CoPd8 in I4/mmm; r²SCAN; mass density 11.48 g/cm³; energy relative to competing phases -12 meV atom⁻¹; cohesive energy 4.19 eV/atom; DOS(EF) 0.97 per eV per atom